Computed values

Pb2TiSnO6 (space group P4/mmm), at a pressure of 15 GPa; PET-OMat-S (machine-learned potential); volume: 12.3 Å^3/atom